Computed values

At the PBE0-D3(BJ) on r2SCAN+rVV10 geometries level, the reaction La-O + NH3 → La-NH2 + H-O of one molecule with one La-O bond in a-La2Si2O7 (at one 2.16 Å bond picked for a low transition state and for a low product, with the attacked La bonded to 6 O, and the leaving O to 3 La at angles of 127° and 138° to the bond) (remark: a learned potential made the glass) shows a calculated band gap E_g at Γ of the pristine host (no molecule present) of 6.68 eV and a calculated supercell band gap at Γ with the unreacted molecule nearby of 6.82 eV.